Computed values

r2SCAN+rVV10 gives K2CrHf2Se6 (C2/m) an electron m* at 2° relative to the a axis of 1.0 mₑ, a me*[010] of 1.5 mₑ and a me* at 2° from the ab-plane normal of 21 mₑ.

r2SCAN meta-GGA gives Co3Ir7 (C2/m) a formation energy per atom of 0.04 eV atom⁻¹.

r2SCAN+rVV10 gives Cu2InAlTe4 (I-42m) a valence-band hole effective mass within the ab plane of 0.50 mₑ and a mh* along c of 0.51 mₑ.

r2SCAN+U predicts that RbIn2NpCl6 (R3) has a saturation magnetic polarisation Js of 0.13 T.